Simulation summary

Task: estimate the HSE06 hybrid DFT result for the (10-11) surface of trigonal Te in P3121 (8.4 Å film).
Answer: calculated band gap 0.00 eV
Experiment gives bulk Te (hexagonal, P3121) a band gap of 0.33 eV.

Task: estimate the DFT (PBEsol) result for the (11-20) surface of CuPt-ordered Ga2AsSb in R3m (10.4 Å film).
Answer: calculated band gap 0.44 eV
When bulk GaAs0.5Sb0.5 (alloy, F-43m) is measured, the band gap is 0.81 eV.